Simulation summary

When tungsten triselenide (P4/nmm, #129) is calculated with DFT-LDA (remark: doubtful: it includes the strain energy of another functional's geometry), the energy of formation is 0.27 eV/atom.

We ran DFT-LDA on CoNi3Si2 (Pmc21) (+1.5% shear strain between [100] and [010]) and found that its density of states within about 0.4 eV of the Fermi level is 0.492 states/eV per atom, its energy relative to the unstrained cell is 0.692 meV/atom and its shear stress is 1.442 GPa.